Calculations on Fe2Co3Cu3 in P-4m2 with RPBE yield a magnetization M of 1.31 μB per atom. With LDA+U, we obtain for MoVP2I2 in P-6m2 a magnetization M of 0.50 μB per atom. With r²SCAN+rVV10, we obtain for CoFe in Cmmm a magnetization M of 2.30 μB per atom. Experimentally, CoFe (Pm-3m) has a saturation moment per atom of 2.42 μB (ordered alloy). Calculations on FeOCl in P2/c with GGA-PBEsol yield a magnetization M of 0.00 μB per atom.